First-principles data

## 4H-carborundum, $\mathrm{C_{Si}}$-$\mathrm{Mg_{Si}}$ associate, 4H polytype, charge +1, spin 3/2, on the hexagonal site of Si and the quasi-cubic site of Si, about Cs symmetry, nucleus: Si with 4 C at 1.85 to 1.89 Å, 4.48 Å from the atom with the most spin, mean of 2 alike
HSE results
remark: the isotropic part lacks core polarization
²⁹Si principal hyperfine coupling constant (smallest in magnitude): 8.80 MHz
intermediate-magnitude principal value of the ²⁹Si hyperfine tensor: 10.5 MHz
²⁹Si principal hyperfine coupling constant of largest magnitude: 11.0 MHz